Computed values

the reaction Ni(dmap)2* + H* → Ni(dmap)* + Hdmap* on Ni/Si-terminated NiSi(111), Hdmap: 1-dimethylamino-2-propanol, dmap: 1-dimethylamino-2-propoxide
functional: optB88-vdW//rev-vdW-DF2
remark: this method puts whole depositions too far uphill
reaction energy E$_{rxn}$, non-interacting separate adsorbates: 0.41 eV

reaction Zr(CH3O)(MeCp)(CH3)* → Zr(CH3O)(MeCp)* + CH3* on Al-terminated D023-ZrAl3(110)
functional: r2SCAN+rVV10//rev-vdW-DF2
remark: this method puts whole depositions too far uphill
reaction energy E$_{rxn}$, non-interacting separate adsorbates: -0.20 eV

conversion of surface-bound cyclo[CH$_2$CHCHCHCHCHCHCH] to cyclo[CCHCH$_2$CHCHCHCHCH] by O adatoms, with OH* as co-product, on Rh(100)
functional: r2SCAN+rVV10//rev-vdW-DF2
remark: not checked against measurements
reaction energy E$_{rxn}$, non-interacting separate adsorbates: 0.18 eV

*CH$_3$CH(CH$_3$)OH → *CH$_3$CH(CH$_2$)OH + *H over Pt(111)
functional: rev-vdW-DF2
remark: not checked against measurements
reaction energy E$_{rxn}$, non-interacting separate adsorbates: -0.10 eV

InF$_3$ surface with (01$\bar{1}$2) orientation, ligand transfer F* + SiCl4 → Cl* + SiFCl3, which hands Cl to a top In atom (originally bonded to 6 F; already with 1 Cl in place of as many F), 1.17 nm² supercell
functional: ωB97M-V//r2SCAN+rVV10
remark: not checked against measurements; other bonds change too
ΔE from separated reactants to adsorbed products, prior to desorption: -0.94 eV

cyclo[CH(SiCl$_2$)CHCHCHCH]* + * → cyclo[CH(SiCl)CHCHCHCH]* + Cl* on Si/Ti-terminated TiSi$_2$(131) in the C54 structure, Miller indices referred to axes with a < b < c
functional: rev-vdW-DF2
remark: not checked against measurements
reaction energy E$_{rxn}$, non-interacting separate adsorbates: -0.51 eV

surface reaction MoOI$_4$_ads → MoOI$_3$_ads + I_ads on tetragonal MoSi$_2$(110) terminated by both Mo and Si atoms
functional: RPBE//rev-vdW-DF2
remark: this method puts whole depositions too far uphill
reaction energy E$_{rxn}$, non-interacting separate adsorbates: -0.64 eV

Ta(110) whose terrace holds 0.8 F atoms per nm², etch step *TaOF + *F → TaOF2(g) (the Ta is an adatom, and takes F from the terrace), 1.23 nm² supercell
functional: rev-vdW-DF2//r2SCAN+rVV10
remark: not checked against measurements; its electronic state is in doubt
ΔE$_{reaction}$ (product adsorbed, most stable form found): 0.20 eV

breakup of surface-bound ScBr$_2$ into an adsorbed ScBr fragment and one bromine adatom on the scandium/silicon-terminated (010) face of ScSi (c the shortest axis, b the longest)
functional: RPBE//rev-vdW-DF2
remark: this method puts whole depositions too far uphill
reaction energy E$_{rxn}$, non-interacting separate adsorbates: 0.68 eV

low-cristobalite SiO$_2$(101) carrying 4.9 single (Q³) SiOH groups per 100 Å², reaction O-SiH2I* + O → O-SiHI* + OH (hydrogen abstraction by a radical; following O-H* + SiH2I2 → O-SiH2I* + HI; the grafted Si is bonded to one O of the surface), cell area 1.63 nm²
functional: rev-vdW-DF2//r2SCAN+rVV10
remark: not checked against measurements
E(separated products) − E(separated reactants): -0.83 eV

step NH$_3$* → NH$_2$* + H* on p-cymene-precovered Ru(10$\bar{1}$5) (0.6 p-cymene/nm²), 1.69 nm² cell, cymene: p-cymene
functional: r2SCAN+rVV10//rev-vdW-DF2
remark: not checked against measurements; the search may have missed a lower arrangement of the layer
reaction energy E$_{rxn}$, non-interacting separate adsorbates: -0.84 eV

amorphous GeS2, reaction S-S + CH3OH → S-OCH3 + H-S of one molecule with one S-S bond, at one 2.05 Å bond picked as typical, with the attacked S bonded to 1 S and 1 Ge, and the leaving S to 1 S and 1 Ge at an angle of 93° to the bond
functional: PBE0-D3(BJ) on r2SCAN+rVV10 geometries
remark: the same calculation in r2SCAN+rVV10 missed its lab check on reaction energies; a learned potential made the glass
energy of reaction from the separated gas molecule and glass, negative when energetically favored: 0.83 eV

non-crystalline GeSe$_2$, reaction Ge-Se + HF → Ge-F + H-Se of one molecule with one Ge-Se bond, arithmetic mean across 3 typical bonds
functional: rev-vdW-DF2 on r2SCAN+rVV10 geometries
remark: the same calculation in r2SCAN+rVV10 missed its lab check on reaction energies; a learned potential made the glass; at some sites it includes a lasting rearrangement of the glass
energy of reaction from the separated gas molecule and glass, negative when energetically favored: 0.32 eV

dimerized Si$_{0.5}$Ge$_{0.5}$(100)-(2×1) with all dimer atoms singly capped by chlorine, etch step (*Si)GeCl3 → *SiCl + GeCl2(g) (GeCl2 leaving; once the site has reacted with 2 HCl), reactant geometry at the Ge center: r(Ge-Cl) = 2.15, 2.15, 2.15 Å, r(Ge-Si) = 2.43 Å, the 2.15 and 2.43 Å bonds both dissociate, in-plane cell area 1.22 nm²
functional: r2SCAN+rVV10
remark: not checked against measurements; includes the strain of a crowded layer; may include the relief of strain in an etched pit; one random arrangement of the alloy
E(adsorbed products) − E(reactants), before desorption: -0.12 eV

otherwise bare GaSb(110), reaction CH3* → CH2* + H* (decomposition of an adsorbed fragment; the group's H moves to a surface Ga atom that is two bonds from its site, and its C atom bonds to a surface Sb atom that is bonded to its site) at two bonded surface atoms (Ga-CH3 and Sb-H), 1.58 nm² supercell
functional: rev-vdW-DF2//r2SCAN+rVV10
remark: not checked against measurements
reaction energy: 1.27 eV

α-AlF3(01-12) at its fivefold site, ligand transfer F* + Al(C2H5)3 → C2H5* + AlF(C2H5)2, which hands C2H5 to a top Al atom (originally bonded to 5 F), 1.92 nm² cell
functional: HSE06-D3(BJ)//r2SCAN+rVV10
remark: not checked against measurements; the product has a lower form
E$_{rxn}$, isolated reactants to isolated products: 1.02 eV
energy to desorb the gaseous product: 2.22 eV

non-crystalline La$_2$Hf$_2$O$_7$, reaction Hf-O + H2O → Hf-OH + H-O of one molecule with one Hf-O bond, at one typical bond
functional: r2SCAN on r2SCAN+rVV10 geometries
remark: the same calculation in r2SCAN+rVV10 missed its lab check on reaction energies; a learned potential made the glass; the search is unsure in glasses with a metal; many such bonds gave no path; the energy may include a settling of the glass
energy of reaction from the separated gas molecule and glass, negative when energetically favored: -0.29 eV

CH$_3$CHCH* → CH$_2$CHCH* + H* step on a η2-CuAl(001) slab with Al/Cu termination, Miller indices referred to axes b < c < a
functional: RPBE//rev-vdW-DF2
remark: not checked against measurements
reaction energy E$_{rxn}$, non-interacting separate adsorbates: 0.11 eV

surface reaction cyclo[C(CH$_3$)CH(O)CHCHCH](ads) → cyclo[C(CH$_3$)CH(O)CHCCH](ads) + H(ads) on Ir(100)
functional: rev-vdW-DF2
remark: not checked against measurements
reaction energy E$_{rxn}$, non-interacting separate adsorbates: 0.26 eV

the reaction CH3OH* → CH3* + OH* on Mo(110) precovered with 8.9 Cl per nm², 1.12 nm² cell
functional: rev-vdW-DF2
remark: not checked against measurements; the layer rearranges into a higher form than its reference, and a lower one may exist
reaction energy E$_{rxn}$, non-interacting separate adsorbates: -0.34 eV

GaN(0001) with three F for every four top Ga atoms, ligand transfer F* + Si(CH3)4 → CH3* + SiF(CH3)3, which hands CH3 to a top Ga atom (originally bonded to 3 N and 3 F), 1.40 nm² supercell
functional: HSE06-D3(BJ)//r2SCAN+rVV10
remark: not checked against measurements; other bonds change too; the polar slab has an unscreened field
E$_{rxn}$, isolated reactants to isolated products: -0.79 eV
energy to desorb the gaseous product: 1.18 eV

H/Ge(100)-(2×1) with H-Ge-Ge-H dimers, etch step (*Ge)2GeH2 → the surface without it + GeH2(g) (GeH2 leaving; once the site has reacted with 1 H2), cell area 1.28 nm²
functional: rev-vdW-DF2//r2SCAN+rVV10
remark: r2SCAN+rVV10 missed its lab check on desorption
energy change on reaction to the separated products: 3.32 eV

CHC* dissociation into CH* and C* on the Al/Co-terminated CoAl(110) surface
functional: rev-vdW-DF2
remark: not checked against measurements
reaction energy E$_{rxn}$, non-interacting separate adsorbates: -0.08 eV

non-crystalline MgAl$_2$O$_4$, reaction Al-O + HF → Al-F + H-O of one molecule with one Al-O bond, at one 1.75 Å bond selected for low product energy, attacked Al coordinated by 4 O, leaving O by 2 Al and 1 Mg, its other bonds at 96° and 132° to the breaking bond
functional: r2SCAN+rVV10
remark: this method missed its lab check on reaction energies; a learned potential made the glass; other bonds change too; the search is unsure in glasses with a metal; the molecule falls apart with no barrier; the attacked bond doesn't fully break; includes a lasting rearrangement of the glass
energy of reaction from the separated gas molecule and glass, negative when energetically favored: -2.19 eV

Si(110) with a monolayer of F (one on each outermost Si atom), etch step (*Si)SiF3 + H2O(g) → *SiH + SiF3(OH)(g) (H2O breaking the last Si-Si back bond; once the site has reacted with 2 F2), cell area 1.25 nm²
functional: HSE06-D3(BJ)//r2SCAN+rVV10
remark: not checked against measurements; may include the relief of strain in an etched pit
E(separated products) − E(separated reactants): -2.13 eV
reaction energy before product desorption (relative to isolated reactants): -2.53 eV
E$_{des}$ of the gaseous product: 0.40 eV

amorphous Ta2O5 with 4.7 OH per nm², reaction O-H* + Zr(NEtMe)4 → O-Zr(NEtMe)3* + HNEtMe (first ligand exchange), 1.27 nm² cell
functional: HSE06-D3(BJ)//r2SCAN+rVV10
remark: not checked against measurements; one patch of a glass that a learned potential made
energy of reaction between isolated reactants and isolated products: -1.95 eV
energy of the separated products relative to the separated reactants, at the best site found: -2.49 eV
energy of the adsorbed products relative to the separated reactants, before desorption: -2.94 eV
desorption energy of the volatile product: 0.99 eV

otherwise H-covered 3C-SiC(001)-2×1, reaction Br* + H* → HBr(g) (recombinative desorption) at the two atoms of one dimer (Si-Br and Si-H), 1.52 nm² cell
functional: RPBE//r2SCAN+rVV10
remark: not checked against measurements
E$_{rxn}$ to fully separated products: 3.13 eV

porous organosilica glass (SiCOH) with Me/Si = 2/3 (simulation cell: Si$_{27}$C$_{18}$O$_{45}$H$_{54}$), reaction Si-CH3 + H2S → Si-SH + CH4 of one molecule with one Si-CH3 bond, attack on Si bonded to 3 O and 1 C, cleaving one 1.84 Å bond to C that carries 3 H and 1 Si, at 109°, 111° and 113° to that bond, site chosen for low product energy
functional: rev-vdW-DF2 on r2SCAN+rVV10 geometries
remark: the same calculation in r2SCAN+rVV10 missed its lab check on reaction energies; the glass is a bond-switching model
reaction energy E$_{rxn}$ (w.r.t. the isolated molecule and bare glass, by-product outgassed, negative if downhill): -0.68 eV

amorphous InGaZnO4, reaction Ga-O + HCl → Ga-Cl + H-O of one molecule with one Ga-O bond, at one 1.87 Å bond picked as typical, with the attacked Ga bonded to 5 O, and the leaving O to 1 Ga, 2 Zn and 1 In at angles of 103°, 106° and 131° to the bond
functional: r2SCAN+rVV10
remark: this method missed its lab check on reaction energies; a learned potential made the glass; other bonds change too; the search is unsure in glasses with a metal; the molecule falls apart with no barrier; the attacked bond doesn't fully break
energy of reaction from the separated gas molecule and glass, negative when energetically favored: 1.49 eV

amorphous Zn2SiO4, reaction Si-O + NH3 → Si-NH2 + H-O of one molecule with one Si-O bond, at one 1.61 Å bond picked as typical, with the attacked Si bonded to 4 O, and the leaving O to 1 Si and 2 Zn at angles of 108° and 143° to the bond
functional: r2SCAN on r2SCAN+rVV10 geometries
remark: the same calculation in r2SCAN+rVV10 missed its lab check on reaction energies; a learned potential made the glass; other bonds change too; the search is unsure in glasses with a metal; the attacked bond doesn't fully break
energy of reaction from the separated gas molecule and glass, negative when energetically favored: 1.62 eV

reaction Al(Me-amd)(C2H5)2* → Al(C2H5)2* + Me-amd* on Al/Cu-terminated θ-CuAl2(101), Me-amd: N,N'-dimethylacetamidinate
functional: r2SCAN+rVV10//rev-vdW-DF2
remark: this method puts whole depositions too far uphill
reaction energy E$_{rxn}$, non-interacting separate adsorbates: 0.24 eV

HI* → H* + I* elementary step on the (112) facet of tetragonal WSi$_2$ (Si termination, 6.4 I/nm² precoverage), supercell area of 1.24 nm²
functional: r2SCAN+rVV10//rev-vdW-DF2
remark: not checked against measurements; the surface itself rearranges
reaction energy E$_{rxn}$, non-interacting separate adsorbates: -1.03 eV